Simulation summary

Compound  Space group  System  Method  Remark  Result
Cs2PtH4  P42/mnm  Ag substituting for Pt, 1 in 4  r²SCAN  -  net magnetic moment of the simulation cell (spin only) 1 μB; largest local spin magnetic moment μ_spin 0.184 μB
tetragonal K₃CrO₈  No. 121  Oᵢ⁰, 24-site supercell  r²SCAN  -  net magnetic moment of the simulation cell (spin only) 2 μB; largest local spin magnetic moment μ_spin 1.111 μB
Cd3Zn4Se7  R3  Cu substituting for Cd, 1 in 6  PBEsol  doubtful  net magnetic moment of the simulation cell (spin only) 0.341 μB; largest local spin magnetic moment μ_spin 0.086 μB
LiNbO3-type magnesium metatitanate  No. 161  Sr_Ti, 1/8 substitution  r²SCAN  -  net magnetic moment of the simulation cell (spin only) 1.999 μB; largest local spin magnetic moment μ_spin 0.498 μB
orthorhombic Cu₂SiS₃  No. 36  Fe_Si, 1/6 substitution  r²SCAN+rVV10  doubtful: the moment doesn't fit the electron count, so bands are partly filled on this k-mesh  net magnetic moment of the simulation cell (spin only) 4.148 μB; largest local spin magnetic moment μ_spin 3.422 μB
monoclinic In₂GaAl₃N₆  No. 6  V_In⁰ (site 2 of 2), 24-site supercell  PBEsol  -  net magnetic moment of the simulation cell (spin only) 3 μB; largest local spin magnetic moment μ_spin 0.576 μB
trigonal ZnHfN₂  No. 156  Si_N (6-fold site), 1/18 substitution  LDA  -  net magnetic moment of the simulation cell (spin only) 1 μB; largest local spin magnetic moment μ_spin 0.363 μB
triclinic Co₂B₂O₅ (cobalt pyroborate)  No. 2  Cd_Co (site 2 of 2), 1/8 substitution  r²SCAN+rVV10  -  net magnetic moment of the simulation cell (spin only) 21 μB; largest local spin magnetic moment μ_spin 2.669 μB
15R-silicon carbide  -  Au_Si (site 2 of 5), 1/20 substitution  LDA  doubtful: the moment doesn't fit the electron count, so bands are partly filled on this k-mesh  net magnetic moment of the simulation cell (spin only) 0.871 μB; largest local spin magnetic moment μ_spin 0.175 μB
L12 CrPt₃  -  Bi_Pt, 1/24 substitution  HSE06  doubtful  net magnetic moment of the simulation cell (spin only) 30.04 μB
monoclinic CdGa₄P₄S  No. 8  Ti_Ga (site 2 of 4), 1/12 substitution  TASK  -  net magnetic moment of the simulation cell (spin only) 1 μB; largest local spin magnetic moment μ_spin 0.951 μB
BaSi4O9  P-6c2  Sb substituting for Si (6-fold site), 1 in 8  LAK  -  net magnetic moment of the simulation cell (spin only) 1 μB; largest local spin magnetic moment μ_spin 0.318 μB
tetragonal NaGaTe₂  No. 122  Ge_Ga, 1/8 substitution  PBEsol+D3(BJ)  doubtful: the moment doesn't fit the electron count, so bands are partly filled on this k-mesh  net magnetic moment of the simulation cell (spin only) 0.742 μB; largest local spin magnetic moment μ_spin 0.120 μB
orthorhombic CaMn₂NAs  No. 63  V_As⁰, 30-site supercell  PBEsol  doubtful  net magnetic moment of the simulation cell (spin only) 0.003 μB; largest local spin magnetic moment μ_spin 2.189 μB
trigonal Cd₃Hg₃S₅Te  No. 156  Ga_Hg (site 3 of 3), 1/9 substitution  PBEsol+D3(BJ)  doubtful  net magnetic moment of the simulation cell (spin only) 0.000 μB; largest local spin magnetic moment μ_spin 0.000 μB
monoclinic HCuTlSO₅  No. 11  V_O⁰ (site 1 of 4), 36-site supercell  r²SCAN0  -  net magnetic moment of the simulation cell (spin only) 2 μB; largest local spin magnetic moment μ_spin 0.816 μB
3R-copper indium oxide  -  As_O, 1/14 substitution  PBEsol  -  net magnetic moment of the simulation cell (spin only) 1 μB; largest local spin magnetic moment μ_spin 0.100 μB
cubic Rb₂CaCdF₆  No. 225  In_Cd, 1/4 substitution  PBEsol  doubtful: the moment doesn't fit the electron count, so bands are partly filled on this k-mesh  net magnetic moment of the simulation cell (spin only) 0.750 μB; largest local spin magnetic moment μ_spin 0.191 μB
gamma-Si3N4  Fd-3m  Mg substituting for Si (6-fold site), 16.7% Mg  vdW-DF2  doubtful: the moment doesn't fit the electron count, so bands are partly filled on this k-mesh  net magnetic moment of the simulation cell (spin only) 1.657 μB; largest local spin magnetic moment μ_spin 0.196 μB
zincblende lithium chloride  -  Pb_Li, 1/27 substitution  AM05  -  net magnetic moment of the simulation cell (spin only) 0.998 μB; largest local spin magnetic moment μ_spin 0.461 μB
rhombohedral Cd₂HgZnTe₄  No. 160  Bi_Te (next to 1 Cd and 3 Hg), 1/16 substitution  r²SCAN+D3(BJ)-ATM  doubtful: the moment doesn't fit the electron count, so bands are partly filled on this k-mesh  net magnetic moment of the simulation cell (spin only) 0.556 μB; largest local spin magnetic moment μ_spin 0.130 μB
tetragonal CrTi₂ZrN₄  No. 123  Nb_Zr, 1/4 substitution  HISS  doubtful  net magnetic moment of the simulation cell (spin only) 6.42 μB
tetragonal FeIr₇  No. 139  Ru_Fe, 1/4 substitution  LDA  doubtful  net magnetic moment of the simulation cell (spin only) 2.435 μB
rhombohedral Al₃B₂P₃As₂  No. 160  V_Al⁰ (next to 4 P), 70-site supercell  r²SCAN  doubtful  net magnetic moment of the simulation cell (spin only) 0.500 μB; largest local spin magnetic moment μ_spin 0.081 μB
D022 VPt3  I4/mmm  Cd substituting for V, 1 in 8  PBEsol  doubtful: the cells may be in different spin or electronic states, so their differences needn't come from the stated change  net magnetic moment of the simulation cell (spin only) 0.068 μB; largest local spin magnetic moment μ_spin 0.711 μB
monoclinic Ni₂V₂O₇ (nickel pyrovanadate)  No. 12  N_O (2-fold site), 1/21 substitution  LDA  doubtful: the moment doesn't fit the electron count, so bands are partly filled on this k-mesh  net magnetic moment of the simulation cell (spin only) 11.38 μB; largest local spin magnetic moment μ_spin 1.495 μB
rhombohedral perovskite lanthanum gallate  -  vanadium at the lanthanum position, 1/6 substitution  PBEsol  -  net magnetic moment of the simulation cell (spin only) 2 μB; largest local spin magnetic moment μ_spin 1.537 μB
monoclinic Ru₃Co₃Ni₂Al₄  No. 10  Pd_Co (8-fold site), 16.7% Pd-doped  r²SCAN  doubtful  net magnetic moment of the simulation cell (spin only) 6.989 μB
tetragonal HgZnSeTe  No. 115  Au_Zn (next to 4 Se), 1/8 substitution  AM05  doubtful  net magnetic moment of the simulation cell (spin only) 0.001 μB; largest local spin magnetic moment μ_spin 0.000 μB
K2NiF4-type C2S  No. 139  Ti_Ca, 1/10 substitution  BEEF-vdW  -  net magnetic moment of the simulation cell (spin only) 2 μB; largest local spin magnetic moment μ_spin 1.610 μB
trigonal CsK₂Br₃  No. 164  V_Cs⁰, 24-site supercell  revTPSS  -  net magnetic moment of the simulation cell (spin only) 1 μB; largest local spin magnetic moment μ_spin 0.081 μB
1T-hafnium diselenide  -  Re_Hf, 1/18 substitution  LDA  doubtful  net magnetic moment of the simulation cell (spin only) 0.000 μB; largest local spin magnetic moment μ_spin 0.000 μB